First-principles data

the gas-phase reaction CoCp(CO)2 + SiF(OSiH3)3 → CoF(CO)2 + Si(OSiH3)3(cyclo[CHCHCHCHCH]), second reactant: a molecular model of a fluoride; surface modeled: silica by ωB97X-D3(BJ) (remark: another of the model's groups binds in the highest saddle, which may lie too low) -> transition-state entropy at 298 K and 1 bar (relative to the separated reactants, triplet path, step 1 of 2) -208.1 J/(mol K), zero-point contribution to the transition-state enthalpy (relative to the separated reactants, triplet path, step 1 of 2) -5.2 kJ/mol
the gas-phase ligand exchange Ni(dmap)2 + Si2H6 → NiH(dmap) + CH3N(CH3)CH2CH(CH3)OSiH2SiH3, dmap: 1-dimethylamino-2-propoxide by ωB97X-D3(BJ) -> transition-state entropy at 298 K and 1 bar (relative to the separated reactants, triplet path, step 1 of 2) -155.6 J/(mol K), zero-point contribution to the transition-state enthalpy (relative to the separated reactants, triplet path, step 1 of 2) 4.2 kJ/mol
bimolecular gas-phase insertion step SiF2 + RuCl2(CO)3 → Ru(SiClF2)Cl(CO)3 by ωB97X-D3(BJ) (ωB97X-V for some structures) -> transition-state entropy at 298 K and 1 bar (relative to the separated reactants, singlet path, step 2 of 2) -185.9 J/(mol K), zero-point contribution to the transition-state enthalpy (relative to the separated reactants, singlet path, step 2 of 2) 5.8 kJ/mol
exchange reaction IrCl(CO)3(g) + Si2H6(g) → IrH(CO)3(g) + SiH3SiH2Cl(g) by ωB97X-D3(BJ) -> transition-state entropy at 298 K and 1 bar (relative to the separated reactants, singlet path, step 1 of 2) -173.2 J/(mol K), zero-point contribution to the transition-state enthalpy (relative to the separated reactants, singlet path, step 1 of 2) 5.1 kJ/mol
the gas-phase ligand exchange TaH3Cp2 + Zn(C2H5)2 → TaH2(C2H5)Cp2 + ZnH(C2H5) by ωB97X-D3(BJ) -> transition-state entropy at 298 K and 1 bar (relative to the separated reactants, singlet path) -199.6 J/(mol K), zero-point contribution to the transition-state enthalpy (relative to the separated reactants, singlet path) 8.8 kJ/mol
gas-phase ligand exchange Ir(acac)(cod) + TiCl4 → Ir(cod)Cl + Ti(acac)Cl3, acac: acetylacetonate, cod: 1,5-cyclooctadiene by ωB97X-D3(BJ) -> transition-state entropy at 298 K and 1 bar (relative to the separated reactants, singlet path, step 1 of 2) -192.6 J/(mol K), zero-point contribution to the transition-state enthalpy (relative to the separated reactants, singlet path, step 1 of 2) 2.5 kJ/mol
bimolecular gas-phase insertion step GeH2 + AlF3 → Al(GeH2F)F2 by ωB97X-D3(BJ) -> transition-state entropy at 298 K and 1 bar (relative to the separated reactants, singlet path, step 2 of 2) -148.9 J/(mol K), zero-point contribution to the transition-state enthalpy (relative to the separated reactants, singlet path, step 2 of 2) 12.4 kJ/mol
gas-phase reaction Ru(cyclo[CHCHCHCHN])(EtCp) + SiH(OSiH3)3 → RuH(cyclo[CHCHCHCHN]) + Si(OSiH3)3(cyclo[C(CH2CH3)CHCHCHCH]), second reactant: a molecular model of a hydride; surface modeled: silica by ωB97X-D3(BJ) -> transition-state entropy at 298 K and 1 bar (relative to the separated reactants, singlet path, step 2 of 2) -227.2 J/(mol K), zero-point contribution to the transition-state enthalpy (relative to the separated reactants, singlet path, step 2 of 2) 2.5 kJ/mol
the gas-phase ligand exchange Hf(CH3O)4 + SiH2Cl2 → Hf(CH3O)3Cl + SiH2ClOCH3 by ωB97X-D3(BJ) -> transition-state entropy at 298 K and 1 bar (relative to the separated reactants, singlet path, step 2 of 2) -187.8 J/(mol K), zero-point contribution to the transition-state enthalpy (relative to the separated reactants, singlet path, step 2 of 2) 8.6 kJ/mol